Simulation summary

Compound  Theory  Hirshfeld charge q_Co in reactant 1 [e]  O–H bond length (reacting bond, second reactant) [Å]  Mayer bond index for the O-H bond that reacts in the second reactant  Hirshfeld charge at the O center of the second reactant [e]
the gas-phase oxidative addition Co(CH2CHCH2)(CO)2 + H2O → CoH(CH2CHCH2)(OH)(CO)2  ωB97X-D3(BJ)  -0.01  0.96  1.00  -0.33